Simulation summary

We ran B3LYP-D4/C-PCM on the second intermediate in the aqueous oxidation of the In-P bond of In(OH)2(H2O)-PH2 (a cluster model of InP) by H2O2 (2 further explicit waters, etchant at 1 mol/L, multistep oxidation; at this point: with the bond whole and a new group other than water on the metal after the oxidant has split) and found that its In(central)–P(leaving) bond length is 2.552 Å.